Calculated properties

Formula  Space group  Case  Method  Remark  Result  lab value
SrTiO3 (STO)  P4mm, No. 99  -  GGA-PBEsol  -  calculated band gap 1.82 eV  SrTiO3 (cubic perovskite, Pm-3m): band gap 3.3 eV (indirect, approximate)
C6H18Cr2N12  R-3, No. 148  +0.8% axial strain in the [1-100] direction  r²SCAN0  -  calculated band gap 6.08 eV  -
Br5ClGeRb2  I4mm, No. 107  -  PET-MAD-S 1.6 (machine-learned potential)  -  mean atomic volume 31.5 Å³ per atom  -
BePb4S4Te  I4/m, No. 87  -  GGA-PBEsol  -  mean atomic volume 24.2 Å³ per atom  -
Al7As7InP  Cm, No. 8  at p = 8 GPa  r²SCANh  -  calculated band gap 1.97 eV  -
ordered Hf0.5Zr0.5C  P4/mmm, No. 123  -  GGA-PBEsol  without LO-TO splitting  top zone-centre optical mode 563 cm-1  -
Ag8Pb  I4/mmm, No. 139  -  MACE-MPA-0 (machine-learned potential)  -  formation energy 0.03 eV per atom  -
Ti2Cu3  P4/nmm  +1.2% biaxial strain in the (001) plane  HSE  -  density of states within about 0.2 eV of the Fermi energy 0.296 states/eV per atom; near-EF spin polarization -2.52 %; highest spin magnetic moment among all atomic sites 0.459 μ_B; E_strained − E_unstrained 2.725 meV/atom; average of the two in-plane principal stresses (tension taken as positive) 2.552 GPa  -